Relaxed structures from a DFT study of interstitial Ga near the interface of amorphous SiO2 on amorphous InGaZnO4 (model 2)

They can include metastable forms and reference structures, such as a clean host or a free molecule. Learned potentials proposed many of the starting structures, and made any amorphous part.

A periodic cell (Ga21In20O150Si35Zn20, charge +1), relaxed in r2SCAN:
246
Lattice="11 0 0 0 11 0 0 0 26.7144" pbc="T T T"
O 4.739 3.168 0.058
In 8.32 5.896 0.107
In 10.938 9.018 0.064
O 6.973 1.478 0.193
O 3.344 9.079 0.215
Zn 8.988 1.197 0.254
O 7.211 4.001 0.462
Zn 10.587 3.625 0.684
O 6.586 7.028 0.679
O 9.694 10.539 0.941
O 6.702 9.602 0.967
O 9.6 7.757 1.202
Ga 2.447 10.575 1.155
Zn 2.543 7.582 1.286
Zn 5.962 0.389 1.388
O 3.89 6.316 1.742
O 4.149 0.064 1.837
O 9.46 2.418 1.827
Zn 2.231 2.601 1.778
O 1.302 9.223 1.84
O 0.913 4.127 2.062
O 8.988 5.329 2.083
O 1.531 0.893 2.202
In 8.422 9.226 2.233
Zn 10.612 6.563 2.349
Zn 10.485 0.734 2.476
In 7.798 3.449 2.558
In 5.669 6.696 2.59
O 3.476 3.373 2.944
O 1.397 6.86 2.926
O 6.49 1.907 3.209
In 2.776 5.283 3.222
O 7.421 7.639 3.442
Ga 4.457 10.248 3.488
O 8.867 10.81 3.51
O 6.672 5.059 3.62
Ga 1.524 8.601 3.665
O 3.427 8.756 3.726
O 6.277 10.197 3.741
In 10.983 3.62 3.843
Ga 8.423 5.965 3.855
Zn 4.723 2.389 3.995
Zn 1.835 0.852 4.324
O 0.074 1.649 4.288
Ga 7.278 0.668 4.428
O 9.048 4.074 4.4
O 4.388 6.272 4.428
O 10.01 6.726 4.408
O 3.785 0.633 4.51
O 0.826 10.026 4.646
O 1.49 4.652 5.089
Zn 6.839 8.684 5.106
Zn 10.004 0.075 5.163
Ga 5.664 5.143 5.332
Ga 3.65 7.722 5.464
O 1.722 7.777 5.544
O 8.564 1.362 5.609
O 4.506 3.634 5.57
O 4.984 9.014 5.948
Ga 2.712 3.618 6.143
In 0.187 6.337 6.129
O 6.623 6.733 6.106
O 8.276 9.571 6.083
O 6.132 0.966 6.192
O 2.29 1.804 6.278
In 8.987 3.252 6.419
O 6.977 4.224 6.404
In 4.259 0.069 6.509
Ga 1.024 9.487 6.486
O 3.942 6.665 7.019
O 10.915 10.973 6.957
O 9.501 5.312 7.103
Zn 7.829 0.384 7.275
Zn 6.115 2.674 7.256
Ga 7.689 5.792 7.321
O 2.646 9.867 7.253
Ga 0.834 1.482 7.43
O 10.842 3.024 7.423
O 10.818 8.305 7.441
Zn 5.533 7.74 7.471
Ga 9 8.828 7.573
O 2.777 4.103 7.906
O 8.02 2.251 8.115
O 1.042 6.081 8.169
Ga 2.953 5.946 8.366
O 8.159 7.396 8.37
O 4.4 0.596 8.566
Zn 0.027 4.478 8.7
O 8.343 10.123 8.772
Zn 3.322 2.488 8.87
O 5.385 3.035 8.994
O 5.398 8.713 9.043
O 1.646 1.425 9.085
O 7.193 5.205 9.065
Ga 0.651 7.789 9.213
In 3.519 9.683 9.153
O 2.566 7.707 9.53
Ga 8.606 2.666 9.792
O 4.181 5.732 9.791
Ga 8.718 6.134 9.804
Ga 5.653 4.611 9.916
O 0.513 9.548 10.014
Zn 9.835 10.537 9.983
O 9.498 4.346 10.148
O 9.96 1.471 10.169
O 10.327 7.034 10.223
In 7.03 8.894 10.284
In 5.272 1.296 10.406
Ga 0.689 1.962 10.537
O 3.691 2.6 10.847
O 1.051 3.786 10.829
O 3.507 10.569 11.035
O 7.357 2.11 11.07
Ga 3.733 7.053 11.11
O 7.907 7.081 11.181
O 6.111 10.586 11.29
O 8.752 9.687 11.492
Ga 2.748 3.88 11.658
O 5.922 4.704 11.749
In 1.585 10.093 11.721
O 5.342 7.826 11.845
Zn 10.587 4.623 11.925
O 0.933 1.076 12.113
O 3.021 5.653 12.223
In 9.698 7.909 12.233
O 2.741 8.239 12.253
In 7.679 0.352 12.399
Zn 6.947 3.34 12.637
In 4.435 9.615 12.722
O 10.822 6.26 12.836
In 6.744 6.369 12.763
Zn 1.513 6.997 13.138
O 0.344 9.037 13.283
O 2.638 3.394 13.438
O 6.28 1.772 13.476
O 8.13 4.649 13.518
O 10.384 3.359 13.598
O 2.486 10.475 13.775
O 8.978 0.58 13.887
In 1.04 2.048 13.929
O 8.251 7.505 13.851
In 3.555 5.054 14.23
O 5.663 10.407 14.16
O 5.369 6.191 14.4
Si 1.189 9.825 14.461
Si 9.216 3.994 14.558
Si 5.697 0.917 14.729
O 0.226 0.039 15
O 2.257 6.473 15.053
O 4.244 1.495 15.171
Si 9.585 10.887 15.17
Si 8.271 8.013 15.387
O 9.135 9.366 15.418
O 8.35 2.948 15.454
O 4.118 8.228 15.546
O 9.923 4.912 15.715
Si 5.392 7.232 15.678
O 1.511 8.883 15.728
O 1.77 2.421 15.779
O 6.699 8.131 15.801
O 6.651 1.056 16.049
Si 2.618 7.751 15.995
Si 3.313 2.387 16.115
O 4.029 3.959 16.117
O 9.244 0.701 16.521
Si 8.032 1.766 16.502
O 8.896 7.089 16.551
O 5.178 6.23 16.936
Si 9.53 5.706 17.066
Si 4.777 4.739 17.39
O 2.694 7.519 17.581
O 3.436 1.943 17.662
O 6.062 3.939 17.866
O 7.99 2.309 18.027
O 8.482 4.92 18.03
O 10.8 6.04 18.026
O 1.069 0.702 18.307
Si 7.513 3.745 18.56
O 3.742 4.81 18.61
Si 2.293 1.714 18.762
O 10.339 9.585 18.869
Si 2.741 7.862 19.148
O 1.617 3.079 19.279
Si 0.101 10.954 19.359
O 3.056 9.409 19.472
Si 0.084 6.365 19.592
O 7.842 8.564 19.735
O 1.362 7.324 19.755
O 3.879 7.045 19.944
O 9.937 0.923 19.98
O 3.109 1.006 19.976
Si 9.438 8.78 19.966
Si 3.936 5.441 20.094
O 7.418 3.72 20.186
O 9.928 7.274 20.262
O 0.259 4.992 20.432
Si 2.682 10.562 20.547
O 1.058 10.55 20.643
Si 1.444 3.912 20.654
O 5.407 5.252 20.666
O 2.808 4.733 21.005
O 9.48 9.759 21.336
Si 9.395 0.428 21.424
Si 6.543 4.383 21.381
Ga 7.202 8.682 21.401
O 7.8 0.687 21.749
O 1.138 2.855 21.829
O 3.436 10.377 21.951
O 7.423 5.439 22.226
O 5.771 3.301 22.31
O 10.215 1.166 22.579
Si 7.147 10.581 22.743
Si 0.324 2.238 23.076
O 8.214 7.76 23.199
O 5.709 10.761 23.317
Si 4.104 10.958 23.296
O 4.084 1.561 23.437
O 9.739 5.776 23.473
Si 8.166 6.101 23.505
Si 5.051 2.854 23.681
O 10.639 3.441 23.88
O 8.212 10.253 23.9
O 1.286 1.443 24.107
O 3.95 3.847 24.358
O 1.141 5.608 24.38
Si 8.791 8.806 24.405
Si 10.665 4.939 24.479
O 3.519 10.077 24.495
O 6.278 2.725 24.755
O 10.322 8.829 24.783
O 7.507 5.767 24.897
O 3.124 7.41 24.85
Si 3.812 8.777 25.429
Si 2.047 6.356 25.495
O 5.425 8.579 25.458
Si 1.145 1.42 25.729
O 7.981 8.397 25.743
Si 3.458 3.695 25.899
O 10.118 4.94 26.022
O 10.72 1.979 26.236
O 2.312 2.533 26.286
O 2.813 5.116 26.272
O 1.462 10.947 26.3
Si 6.325 2.9 26.386
O 1.184 7.172 26.588
Si 6.584 8.429 26.564

A periodic cell (Ga21In20O150Si35Zn20, charge +1), relaxed in r2SCAN:
246
Lattice="11 0 0 0 11 0 0 0 26.7144" pbc="T T T"
O 6.981 1.441 0.137
In 8.389 5.787 0.104
In 0.002 9.029 0.082
O 3.518 9.065 0.137
Zn 9.019 1.15 0.243
O 7.248 3.949 0.517
Zn 10.705 3.521 0.624
O 6.701 6.916 0.741
O 6.798 9.498 0.919
O 9.746 10.536 0.991
Zn 5.918 0.204 1.065
Ga 2.542 10.528 1.117
Zn 2.665 7.569 1.249
O 9.725 7.793 1.284
O 3.956 6.246 1.687
O 4.223 0.043 1.81
O 9.52 2.4 1.78
Zn 2.331 2.553 1.752
O 1.444 9.174 1.813
O 0.997 4.074 2.021
O 9.064 5.319 2.096
O 1.611 0.848 2.159
In 8.491 9.219 2.276
Zn 10.694 6.548 2.366
Zn 10.55 0.727 2.458
In 7.881 3.431 2.588
In 5.714 6.66 2.6
O 3.538 3.339 2.949
O 1.479 6.834 2.937
In 2.834 5.25 3.195
O 6.582 1.977 3.327
O 7.464 7.635 3.458
Ga 4.547 10.254 3.481
O 8.927 10.816 3.537
O 6.739 5.06 3.644
Ga 1.615 8.585 3.647
O 3.519 8.748 3.711
In 0.052 3.615 3.814
Ga 8.478 5.973 3.846
O 6.352 10.184 3.756
Zn 4.803 2.393 4.015
O 0.146 1.639 4.249
Zn 1.901 0.827 4.279
Ga 7.343 0.665 4.429
O 9.128 4.064 4.403
O 4.429 6.258 4.418
O 10.06 6.726 4.422
O 3.843 0.628 4.494
O 0.899 10.012 4.618
O 1.535 4.643 5.078
Zn 6.872 8.677 5.119
Zn 10.067 0.092 5.155
Ga 5.716 5.14 5.335
Ga 3.705 7.715 5.46
O 1.778 7.777 5.545
O 8.613 1.347 5.641
O 4.553 3.639 5.589
O 5.018 9.014 5.966
Ga 2.754 3.614 6.134
In 0.234 6.337 6.124
O 6.639 6.732 6.127
O 8.298 9.57 6.098
O 6.16 0.966 6.225
O 2.344 1.797 6.281
In 9.015 3.246 6.414
O 7.024 4.224 6.414
In 4.287 0.078 6.512
Ga 1.072 9.48 6.465
O 10.966 10.97 6.934
O 3.966 6.669 7.031
O 9.536 5.31 7.123
Zn 7.844 0.387 7.283
Zn 6.134 2.684 7.266
Ga 7.718 5.793 7.33
O 2.675 9.882 7.257
Ga 0.873 1.483 7.415
O 10.87 3.019 7.412
O 10.853 8.315 7.442
Zn 5.555 7.748 7.492
Ga 9.034 8.835 7.576
O 2.793 4.108 7.895
O 8.03 2.267 8.129
O 1.054 6.094 8.181
Ga 2.958 5.945 8.36
O 8.188 7.403 8.366
O 4.406 0.616 8.583
Zn 10.976 4.509 8.655
O 8.359 10.126 8.783
Zn 3.323 2.498 8.864
O 5.39 3.058 9.004
O 1.646 1.432 9.09
O 7.176 5.242 9.079
O 5.402 8.73 9.062
Ga 0.649 7.81 9.223
In 3.523 9.71 9.165
O 2.562 7.743 9.545
Ga 8.587 2.702 9.805
O 4.148 5.744 9.813
Ga 8.701 6.174 9.82
Ga 5.636 4.639 9.921
O 0.497 9.571 10.028
Zn 9.834 10.572 9.998
O 9.483 4.384 10.147
O 9.938 1.505 10.185
O 10.322 7.062 10.244
In 7.034 8.952 10.284
In 5.261 1.33 10.42
Ga 0.674 1.993 10.52
O 3.675 2.629 10.846
O 1.03 3.806 10.849
O 7.34 2.163 11.096
Ga 3.686 7.084 11.117
O 3.489 10.595 11.052
O 7.874 7.127 11.187
O 6.098 10.622 11.318
O 8.736 9.741 11.516
Ga 2.732 3.909 11.654
In 1.564 10.117 11.733
O 5.881 4.739 11.76
Zn 10.573 4.684 11.903
O 5.289 7.854 11.871
O 0.899 1.099 12.102
O 2.962 5.687 12.227
In 9.651 7.95 12.246
O 2.698 8.27 12.273
In 7.666 0.416 12.404
Zn 6.901 3.385 12.669
In 4.406 9.651 12.737
In 6.678 6.415 12.766
O 10.757 6.299 12.868
Zn 1.45 7.047 13.14
O 0.295 9.065 13.302
O 2.607 3.412 13.434
O 6.207 1.811 13.487
O 8.06 4.733 13.539
O 10.335 3.468 13.616
O 2.44 10.493 13.798
O 8.976 0.724 13.869
In 0.952 2.108 13.883
O 8.15 7.581 13.851
In 3.469 5.092 14.233
O 5.583 10.45 14.216
O 5.282 6.225 14.431
Si 1.135 9.858 14.478
Si 9.164 4.099 14.572
Si 5.624 0.972 14.753
O 0.17 0.071 15.009
O 2.169 6.503 15.069
O 4.175 1.545 15.225
Si 9.53 10.984 15.155
O 8.295 3.036 15.448
Si 8.163 8.113 15.372
O 8.972 9.496 15.368
O 1.643 2.466 15.737
Si 5.3 7.241 15.72
O 4.024 8.236 15.657
O 9.836 5.022 15.757
O 6.601 8.155 15.848
O 1.431 8.92 15.76
Si 2.507 7.762 16.039
O 6.603 1.135 16.059
Si 3.175 2.421 16.113
O 3.884 4 16.142
O 9.198 0.79 16.513
Si 7.987 1.854 16.493
O 8.853 7.246 16.543
O 5.108 6.232 16.99
Si 9.388 5.834 17.081
Si 4.654 4.74 17.412
O 2.512 7.488 17.629
O 3.199 1.976 17.661
O 5.913 3.885 17.868
O 8.226 5.083 17.935
O 7.975 2.418 18.014
O 10.551 6.156 18.171
O 0.773 0.792 18.384
Si 7.397 3.826 18.518
O 3.64 4.825 18.65
Si 2.045 1.784 18.761
Si 2.543 7.912 19.178
O 1.415 3.187 19.262
O 9.884 9.781 19.26
O 3.01 9.437 19.444
Si 10.879 0.071 19.535
Si 10.854 6.524 19.719
O 1.116 7.531 19.804
Ga 6.215 7.949 19.783
O 2.909 1.074 19.944
O 3.642 7.044 19.999
O 7.352 3.874 20.133
Si 3.793 5.436 20.14
O 9.95 1.146 20.333
O 9.676 7.423 20.436
O 0.139 5.139 20.522
Si 2.571 10.604 20.504
Si 9.368 9.001 20.619
O 0.972 10.498 20.604
Si 1.271 3.976 20.668
O 5.285 5.323 20.708
O 2.671 4.731 21.041
O 7.726 9.061 20.977
Si 6.493 4.465 21.374
Si 9.42 0.627 21.781
O 1.009 2.847 21.788
O 9.825 9.999 21.847
O 7.791 0.564 21.856
O 3.232 10.457 21.939
O 5.826 3.295 22.245
O 7.344 5.518 22.227
O 5.682 9.852 22.267
Si 7.273 10.071 22.272
O 10.043 1.543 22.936
Si 4.422 10.603 22.999
Si 0.474 2.28 23.2
O 4.936 1.093 23.316
O 8.75 7.464 23.341
O 9.628 5.056 23.39
Si 8.254 5.917 23.521
Si 5.301 2.634 23.613
O 7.87 9.802 23.741
O 1.384 1.228 24.04
O 3.929 3.318 24.18
O 0.462 3.512 24.217
O 0.947 6.029 24.279
O 3.915 9.915 24.346
Si 8.872 8.685 24.41
Si 10.775 4.929 24.504
O 6.461 2.825 24.734
O 3.227 7.364 24.791
O 10.325 9.152 24.838
O 7.551 5.658 24.915
Si 2.069 6.39 25.393
O 5.591 8.345 25.449
Si 4.006 8.67 25.377
Si 1.202 1.274 25.674
Si 3.459 3.52 25.721
O 8.152 8.206 25.797
O 2.771 4.969 25.892
O 10.221 4.925 26.045
O 10.776 1.844 26.184
O 2.37 2.375 26.261
O 1.536 10.814 26.267
Si 6.374 2.904 26.365
O 1.315 7.158 26.595
Si 6.731 8.272 26.565
O 4.768 3.178 26.654

A periodic cell (Ga21In20O150Si35Zn20, charge +3), relaxed in HSE06:
246
Lattice="11 0 0 0 11 0 0 0 26.7144" pbc="T T T"
In 0.037 9.027 0.009
Zn 9.01 1.072 0.111
In 8.691 6.11 0.114
O 3.522 8.961 0.155
Zn 10.656 3.462 0.578
O 6.602 3.93 0.727
O 6.751 6.938 0.816
Zn 5.891 0.147 0.858
O 6.827 9.495 0.891
O 9.757 10.498 0.955
Ga 2.532 10.502 1.093
Ga 4.833 4.428 1.189
Zn 2.683 7.485 1.184
O 9.804 7.722 1.242
O 9.375 2.37 1.621
O 4.22 6.067 1.637
O 4.239 0.07 1.708
Zn 2.246 2.578 1.669
O 1.422 9.159 1.797
O 0.956 4.02 2.021
O 9.054 5.272 2.024
O 1.652 0.862 2.124
In 8.564 9.265 2.243
Zn 10.889 6.522 2.325
Zn 10.514 0.781 2.419
O 3.818 3.512 2.444
In 7.905 3.458 2.599
In 5.871 6.933 2.712
O 1.75 6.811 2.825
O 6.584 2.059 3.339
Ga 4.584 10.389 3.426
In 2.985 5.269 3.501
O 7.664 7.729 3.491
O 8.932 10.878 3.497
O 6.756 5.175 3.597
Ga 1.696 8.617 3.619
O 3.579 8.875 3.667
In 0.044 3.671 3.845
Ga 8.587 5.978 3.786
O 6.37 10.25 3.756
Zn 4.809 2.446 3.977
O 0.134 1.682 4.155
Zn 1.873 0.834 4.293
O 4.535 6.514 4.335
O 10.262 6.604 4.268
Ga 7.351 0.741 4.439
O 3.863 0.752 4.444
O 9.099 4.075 4.352
O 0.936 10.037 4.588
O 1.552 4.655 5.017
Zn 10.047 0.111 5.146
O 4.27 3.974 5.108
Zn 6.946 8.79 5.163
Ga 5.733 5.267 5.3
O 1.82 7.796 5.448
Ga 3.739 7.889 5.491
O 8.637 1.431 5.628
O 5.085 9.121 5.97
O 6.661 6.816 6.076
O 8.423 9.642 6.07
O 6.18 1.064 6.205
O 2.337 1.862 6.226
Ga 2.709 3.664 6.164
In 0.215 6.42 6.168
In 9.041 3.325 6.431
O 6.888 4.26 6.389
Ga 1.102 9.554 6.446
In 4.338 0.143 6.515
O 0.021 0.05 6.879
O 9.463 5.384 6.889
O 4.009 6.721 6.953
O 2.746 9.882 7.184
Zn 7.941 0.45 7.3
Ga 7.705 5.851 7.29
Ga 0.874 1.569 7.409
Zn 6.261 2.69 7.4
O 10.946 3.156 7.36
O 10.902 8.363 7.386
Zn 5.591 7.798 7.501
Ga 9.067 8.885 7.598
O 2.946 4.19 7.863
O 8.116 2.346 8.128
O 1.078 6.086 8.121
Ga 3.003 6.066 8.341
O 8.22 7.426 8.298
O 4.421 0.67 8.566
Zn 0.177 4.47 8.842
O 8.398 10.177 8.758
Zn 3.368 2.561 8.887
O 1.677 1.53 9.047
O 7.206 5.283 9.019
O 5.434 8.8 9.044
O 5.431 3.091 9.059
Ga 0.674 7.882 9.225
In 3.553 9.755 9.157
O 2.57 7.778 9.443
O 4.222 5.849 9.767
Ga 8.718 6.215 9.795
Ga 8.631 2.727 9.855
Ga 5.684 4.706 9.921
O 0.514 9.633 10.012
O 10.006 1.537 10.117
O 9.504 4.423 10.128
Zn 9.803 10.597 10.071
O 10.319 7.128 10.165
In 6.97 8.954 10.394
In 5.256 1.375 10.47
Ga 0.727 1.994 10.531
O 1.046 3.848 10.766
O 3.672 2.67 10.852
O 3.488 10.611 11.033
O 7.377 2.166 11.104
Ga 3.757 7.091 11.151
O 7.885 7.134 11.168
O 6.08 10.675 11.312
O 8.691 9.75 11.524
Ga 2.73 3.945 11.673
O 5.956 4.787 11.73
In 1.573 10.137 11.735
Zn 10.559 4.676 11.944
O 5.344 7.92 11.864
O 0.945 1.134 12.108
O 3.045 5.696 12.227
O 2.726 8.281 12.206
In 9.652 7.974 12.252
In 7.586 0.409 12.498
Zn 6.942 3.417 12.675
O 10.811 6.35 12.76
In 6.717 6.429 12.802
In 4.376 9.676 12.771
Zn 1.487 7.081 13.169
O 0.329 9.077 13.269
O 2.543 3.473 13.428
O 6.178 1.875 13.482
O 8.102 4.753 13.533
O 10.345 3.483 13.603
O 8.996 0.725 13.841
O 8.184 7.602 13.824
O 2.459 10.475 13.771
In 0.945 2.127 13.918
O 5.634 10.519 14.147
In 3.464 5.088 14.295
O 5.277 6.235 14.396
Si 1.147 9.867 14.47
Si 9.184 4.113 14.588
Si 5.625 1.022 14.76
O 0.18 0.087 14.968
O 2.184 6.54 15.049
Si 9.536 10.999 15.145
O 4.167 1.551 15.228
O 8.988 9.508 15.327
O 8.321 3.04 15.435
Si 8.183 8.124 15.36
O 4.04 8.253 15.602
O 1.665 2.475 15.741
O 9.873 5.037 15.741
Si 5.308 7.248 15.702
O 1.447 8.934 15.739
O 6.614 8.155 15.779
O 6.617 1.173 16.04
Si 2.535 7.791 16.044
Si 3.184 2.414 16.157
O 3.888 3.991 16.17
O 9.203 0.804 16.492
Si 8 1.876 16.504
O 8.881 7.249 16.497
O 5.096 6.231 16.939
Si 9.417 5.851 17.072
Si 4.67 4.76 17.435
O 2.557 7.524 17.617
O 3.197 1.934 17.682
O 5.94 3.914 17.865
O 8.259 5.083 17.893
O 7.985 2.444 18.014
O 10.573 6.178 18.15
O 0.767 0.792 18.423
Si 7.421 3.863 18.515
O 3.673 4.85 18.672
Si 2.045 1.77 18.795
O 1.435 3.195 19.246
Si 2.574 7.929 19.183
O 9.888 9.777 19.242
O 2.971 9.469 19.441
Si 10.861 0.06 19.559
Si 10.866 6.553 19.702
O 1.132 7.54 19.767
O 2.9 1.082 19.993
O 3.644 7.068 20.013
O 7.387 3.947 20.131
Si 3.806 5.482 20.161
O 9.895 1.124 20.337
O 9.699 7.425 20.436
O 0.14 5.154 20.495
Si 2.549 10.601 20.521
Si 1.278 4.006 20.631
Si 9.3 8.986 20.567
O 0.952 10.534 20.651
O 5.259 5.303 20.785
O 7.704 9.029 20.927
O 2.666 4.75 21.035
Si 6.454 4.417 21.36
Si 9.368 0.58 21.771
O 0.981 2.873 21.757
O 9.798 9.971 21.824
O 7.75 0.505 21.924
O 3.191 10.434 21.975
O 5.764 3.124 22.069
Si 7.249 9.963 22.191
O 5.66 9.812 22.325
O 7.217 5.275 22.478
O 10 1.538 22.916
Si 4.402 10.537 22.996
Si 0.444 2.244 23.118
O 4.871 1.027 23.416
Si 5.207 2.58 23.444
O 9.576 4.829 23.451
O 8.757 7.236 23.457
Si 8.221 5.711 23.65
O 7.846 9.63 23.683
O 1.318 1.135 23.955
O 3.8 3.286 23.954
O 0.562 3.447 24.212
O 0.89 6.011 24.195
Si 8.862 8.573 24.348
O 3.907 9.876 24.387
Si 10.798 4.835 24.47
O 6.322 2.928 24.615
O 3.212 7.321 24.759
O 10.303 9.049 24.82
O 7.667 5.49 25.147
Si 2.006 6.384 25.287
Si 3.214 3.462 25.421
Si 3.997 8.613 25.357
O 5.571 8.247 25.482
Si 1.132 1.178 25.566
O 2.701 4.938 25.792
O 8.158 8.152 25.809
O 10.335 4.908 26.046
O 10.734 1.759 26.125
O 2.28 2.313 26.13
Si 6.248 2.872 26.206
O 1.517 10.755 26.236
O 4.568 3.224 26.43
O 1.317 7.116 26.548
Si 6.732 8.242 26.561
O 6.919 1.468 26.672

A periodic cell (Ga21In20O150Si35Zn20, charge +2, net moment 1 μB), relaxed in HSE06:
246
Lattice="11 0 0 0 11 0 0 0 26.7144" pbc="T T T"
In 0.095 9.044 0.025
Zn 8.961 1.052 0.147
Ga 5.48 5.577 0.068
In 8.751 6.171 0.084
O 3.485 9.045 0.124
O 6.945 1.482 0.151
O 6.711 4.072 0.542
Zn 10.582 3.451 0.562
O 6.723 6.98 0.736
O 6.858 9.553 1.008
O 9.777 10.48 0.971
Ga 2.549 10.562 1.109
Zn 2.768 7.537 1.193
O 9.859 7.685 1.226
Zn 6.064 0.347 1.428
O 4.328 6.196 1.529
Zn 2.209 2.646 1.644
O 9.358 2.358 1.652
O 4.237 0.011 1.821
O 1.453 9.187 1.805
O 0.824 4.152 1.989
O 8.985 5.273 1.972
O 1.605 0.904 2.104
Zn 10.958 6.335 2.218
In 8.634 9.217 2.268
Zn 10.518 0.795 2.41
In 7.814 3.465 2.505
O 3.543 3.388 2.743
O 1.764 6.815 2.791
In 5.844 6.874 2.797
O 6.538 1.925 3.196
In 2.986 5.236 3.299
O 7.658 7.685 3.481
Ga 4.535 10.281 3.509
O 8.932 10.845 3.511
O 6.785 5.137 3.632
Ga 1.675 8.582 3.608
O 3.581 8.737 3.673
O 6.351 10.225 3.748
Ga 8.619 5.92 3.762
Zn 4.734 2.406 3.906
In 0.072 3.681 3.866
Zn 1.883 0.846 4.244
O 0.141 1.688 4.174
O 10.306 6.53 4.208
O 9.095 4.03 4.307
Ga 7.335 0.712 4.44
O 4.487 6.349 4.372
O 3.838 0.663 4.499
O 0.952 10.021 4.579
O 1.603 4.664 5.03
Zn 10.071 0.141 5.128
Zn 6.93 8.753 5.164
Ga 5.763 5.158 5.318
O 4.486 3.757 5.37
O 1.796 7.778 5.458
Ga 3.717 7.783 5.474
O 8.621 1.414 5.607
O 5.05 9.064 5.935
Ga 2.78 3.652 6.141
In 0.262 6.367 6.125
O 6.629 6.765 6.091
O 8.388 9.611 6.08
O 6.189 0.999 6.204
O 2.34 1.858 6.244
In 9.035 3.307 6.401
O 7.002 4.23 6.405
Ga 1.1 9.54 6.436
In 4.317 0.12 6.523
O 0.013 0.038 6.87
O 9.504 5.383 6.873
O 3.971 6.708 6.99
O 2.726 9.873 7.217
Zn 7.924 0.419 7.285
Zn 6.239 2.674 7.341
Ga 7.738 5.839 7.281
Ga 0.878 1.559 7.393
O 10.905 3.118 7.38
O 10.903 8.356 7.394
Zn 5.563 7.768 7.49
Ga 9.077 8.865 7.588
O 2.865 4.166 7.88
O 8.1 2.301 8.118
O 1.063 6.098 8.147
O 8.235 7.407 8.297
Ga 2.98 6.022 8.36
O 4.416 0.655 8.571
Zn 0.166 4.458 8.806
O 8.392 10.145 8.764
Zn 3.35 2.542 8.871
O 5.423 3.089 9.019
O 7.208 5.276 9.017
O 5.433 8.792 9.026
O 1.66 1.503 9.05
Ga 0.664 7.858 9.217
In 3.546 9.737 9.162
O 2.568 7.76 9.495
Ga 8.623 2.715 9.825
O 4.209 5.82 9.774
Ga 8.714 6.205 9.796
Ga 5.681 4.692 9.901
O 0.507 9.612 10.017
O 9.984 1.523 10.146
O 9.5 4.41 10.122
Zn 9.809 10.584 10.055
O 10.312 7.122 10.187
In 6.987 8.966 10.349
In 5.276 1.379 10.434
Ga 0.711 1.983 10.524
O 3.684 2.662 10.838
O 1.04 3.831 10.774
O 3.475 10.589 11.039
O 7.368 2.167 11.091
Ga 3.722 7.091 11.136
O 7.871 7.139 11.158
O 6.081 10.671 11.293
O 8.692 9.749 11.522
Ga 2.731 3.93 11.657
O 5.953 4.777 11.718
In 1.562 10.121 11.737
Zn 10.555 4.667 11.932
O 5.317 7.909 11.852
O 0.936 1.122 12.104
O 3.021 5.686 12.216
In 9.643 7.965 12.242
O 2.711 8.271 12.24
In 7.594 0.41 12.468
Zn 6.937 3.413 12.665
O 10.786 6.332 12.778
In 6.695 6.433 12.777
In 4.37 9.665 12.76
Zn 1.465 7.064 13.164
O 0.304 9.073 13.273
O 2.554 3.454 13.417
O 6.187 1.865 13.478
O 8.088 4.743 13.544
O 10.336 3.471 13.606
O 8.166 7.595 13.818
O 2.435 10.478 13.78
O 8.967 0.705 13.857
In 0.945 2.118 13.905
O 5.61 10.511 14.147
In 3.458 5.083 14.271
O 5.268 6.231 14.389
Si 1.126 9.86 14.471
Si 9.175 4.101 14.59
Si 5.618 1.015 14.748
O 0.16 0.076 14.983
O 2.169 6.518 15.043
O 4.161 1.557 15.208
Si 9.516 10.982 15.156
O 8.984 9.485 15.345
Si 8.162 8.11 15.355
O 8.317 3.03 15.45
O 4.02 8.24 15.597
O 1.66 2.482 15.729
O 9.864 5.024 15.749
Si 5.295 7.244 15.692
O 1.427 8.915 15.734
O 6.592 8.162 15.767
O 6.597 1.168 16.041
Si 2.516 7.771 16.032
Si 3.181 2.421 16.137
O 3.891 3.994 16.157
O 9.177 0.784 16.506
Si 7.982 1.865 16.513
O 8.831 7.217 16.498
O 5.098 6.229 16.935
Si 9.401 5.836 17.078
Si 4.667 4.758 17.428
O 2.54 7.492 17.604
O 3.193 1.944 17.663
O 5.936 3.918 17.872
O 8.27 5.056 17.926
O 7.958 2.426 18.028
O 10.563 6.192 18.142
O 0.767 0.783 18.384
Si 7.409 3.847 18.541
O 3.664 4.844 18.661
Si 2.036 1.768 18.768
O 1.42 3.186 19.235
Si 2.572 7.914 19.164
O 9.877 9.77 19.223
O 2.972 9.457 19.392
Si 10.862 0.05 19.524
Si 10.862 6.55 19.697
O 1.136 7.528 19.764
O 2.897 1.075 19.956
O 3.648 7.061 19.996
O 7.364 3.93 20.158
Si 3.798 5.473 20.153
O 9.913 1.133 20.291
O 9.703 7.429 20.435
O 0.125 5.144 20.48
Si 2.554 10.59 20.476
Si 1.265 3.996 20.623
Si 9.299 8.991 20.564
O 0.958 10.513 20.604
O 5.243 5.282 20.785
O 7.709 9.028 20.944
O 2.647 4.752 21.018
Si 6.451 4.438 21.397
Si 9.362 0.603 21.721
O 7.742 0.531 21.831
O 0.981 2.869 21.752
O 9.806 9.998 21.796
O 3.213 10.418 21.914
O 5.799 3.183 22.184
Si 7.257 10.002 22.184
O 5.676 9.811 22.333
O 7.225 5.379 22.445
O 9.977 1.552 22.871
Si 4.399 10.547 22.965
Si 0.415 2.254 23.115
O 4.857 1.038 23.36
O 8.711 7.389 23.429
Si 5.226 2.579 23.537
O 9.57 5.003 23.46
Si 8.202 5.86 23.623
O 7.887 9.776 23.687
O 1.284 1.163 23.972
O 3.832 3.28 24.07
O 0.45 3.462 24.184
O 0.965 5.997 24.233
O 3.854 9.865 24.32
Si 8.877 8.695 24.361
Si 10.798 4.888 24.465
O 6.342 2.833 24.714
O 3.29 7.295 24.825
O 10.344 9.085 24.827
O 7.615 5.691 25.12
Si 2.077 6.345 25.346
Si 3.99 8.669 25.358
O 5.587 8.38 25.517
Si 1.088 1.211 25.587
Si 3.312 3.412 25.582
O 8.171 8.307 25.83
O 2.757 4.911 25.86
O 10.316 4.936 26.034
O 10.661 1.756 26.113
O 2.18 2.367 26.174
O 1.503 10.793 26.25
Si 6.186 2.818 26.323
O 4.556 2.953 26.558
O 1.367 7.107 26.579
Si 6.755 8.415 26.588
